Simulation summary

Task: estimate the DFT (PBEsol) result for Co20Al3B6 (space group Fm-3m).
Answer: density 7.99 g/cm³, energy above competing phases 2 meV/atom and states at Fermi level 0.94 per eV per atom

Q: What does r2SCAN meta-GGA give for LiZnP (space group F-43m)?
A: The density is 3.69 g/cm³, the energy above competing phases is -132 meV/atom and the cohesive energy is 2.80 eV/atom.

Q: What does r²SCAN+rVV10 give for CuSbTe (space group C2/m)?
A: The density is 6.79 g/cm³, the energy above competing phases is 33 meV/atom, the cohesive energy is 3.18 eV/atom and the states at Fermi level is 0.35 per eV per atom.

Task: estimate the r2SCAN meta-GGA result for the Cs-K-Au compound Cs2K2Au (space group P4/mmm).
Answer: density 2.53 g/cm³, energy above competing phases 24 meV/atom, cohesive energy 1.43 eV/atom and states at Fermi level 0.53 per eV per atom

Task: estimate the r²SCAN+rVV10 result for the tantalum tungsten oxide Ta2W2O11 (space group R-3m).
Answer: density 6.53 g/cm³, energy above competing phases 60 meV/atom and cohesive energy 6.93 eV/atom

Task: estimate the r²SCAN+rVV10 result for AgHg7As16 (space group P1).
Answer: density 7.28 g/cm³, energy above competing phases 68 meV/atom, cohesive energy 2.32 eV/atom and states at Fermi level 0.28 per eV per atom

Q: What does r2SCAN meta-GGA give for wurtzite-derived zinc antimony nitride (space group Cmc21)?
A: The density is 6.32 g/cm³, the energy above competing phases is 64 meV/atom and the cohesive energy is 3.29 eV/atom.

Task: estimate the r2SCAN meta-GGA result for the magnesium cadmium selenide MgCdSe2 (space group P-4m2).
Answer: density 4.44 g/cm³, energy above competing phases 5 meV/atom and cohesive energy 3.07 eV/atom

Task: estimate the r2SCAN meta-GGA result for caesium tin iodide (space group Pnma).
Answer: density 4.61 g/cm³, energy above competing phases -18 meV/atom and cohesive energy 2.60 eV/atom

Task: estimate the r2SCAN meta-GGA result for the Dy-Cr-Al compound DyCr4Al8 (space group I4/mmm).
Answer: density 4.63 g/cm³, energy above competing phases -3 meV/atom and states at Fermi level 0.28 per eV per atom

Task: estimate the r2SCAN meta-GGA result for Zr4AsTe5 (space group R-3m).
Answer: density 6.32 g/cm³, energy above competing phases 84 meV/atom, cohesive energy 4.75 eV/atom and states at Fermi level 0.45 per eV per atom

Q: What does r2SCAN meta-GGA give for the Y-Ag-In compound YAg2In (space group Fm-3m)?
A: The density is 8.29 g/cm³, the energy above competing phases is -25 meV/atom, the cohesive energy is 3.47 eV/atom and the states at Fermi level is 0.34 per eV per atom.

Task: estimate the r2SCAN meta-GGA result for the La-Ga-Al compound La2Ga6Al (space group C2/m) (without spin polarization).
Answer: density 6.47 g/cm³, cohesive energy 3.70 eV/atom and states at Fermi level 0.263 per eV per atom

Task: estimate the r2SCAN meta-GGA result for BaZnB2O5 (space group C2).
Answer: density 4.27 g/cm³, energy above competing phases 9 meV/atom and cohesive energy 5.96 eV/atom

Task: estimate the r2SCAN meta-GGA result for the calcium hafnium niobium oxide Ca24Hf3NbO32 (space group P4/mmm).
Answer: density 4.05 g/cm³, energy above competing phases 22 meV/atom and cohesive energy 6.07 eV/atom

Q: What does HSEsol give for the magnesium zinc tin arsenide MgZn7Sn8As16 (space group I-4)?
A: The density is 5.46 g/cm³ and the energy above competing phases is 3 meV/atom.

Task: estimate the r²SCAN+U result for the magnesium nickel oxide MgNiO3 (space group P63/mmc).
Answer: density 4.34 g/cm³ and energy above competing phases 548 meV/atom

Task: estimate the r2SCAN meta-GGA result for the U-Pt-Al compound U2Pt3Al (space group P63/mmc).
Answer: density 16.41 g/cm³, energy above competing phases -2 meV/atom, cohesive energy 6.20 eV/atom and states at Fermi level 0.58 per eV per atom

Q: What does r2SCAN meta-GGA give for the Th-Pd-Au compound Th2Pd2Au (space group P4/mbm)?
A: The density is 12.61 g/cm³, the energy above competing phases is -4 meV/atom, the cohesive energy is 5.51 eV/atom and the states at Fermi level is 0.69 per eV per atom.

Task: estimate the r2SCAN meta-GGA result for Cs2Mg(SeO4)2·6H2O (space group P21/c).
Answer: density 2.96 g/cm³, energy above competing phases -12 meV/atom and cohesive energy 3.73 eV/atom

Experiment gives Tm2S3 (P21/m) a density of 6.27 g/cm³ (Ho2S3 type).
Q: What does r2SCAN meta-GGA give for dithulium trisulfide (space group P21/m)?
A: The density is 6.52 g/cm³ and the energy above competing phases is 20 meV/atom.

In experiments on MoO3 (orthorhombic, Pnma), the density is 4.692 g/cm³.
Q: What does r²SCAN+U give for β′-molybdic anhydride?
A: The density is 4.47 g/cm³ and the energy above competing phases is -37 meV/atom.

Q: What does r2SCAN meta-GGA give for the Lu-Co compound LuCo3 (space group Pm-3m)?
A: The density is 10.54 g/cm³, the energy above competing phases is 285 meV/atom, the cohesive energy is 4.51 eV/atom and the states at Fermi level is 0.69 per eV per atom.

Q: What does r2SCAN meta-GGA give for Ca16OsSi7O32 (space group Cm)?
A: The density is 3.29 g/cm³, the energy above competing phases is 47 meV/atom and the cohesive energy is 6.11 eV/atom.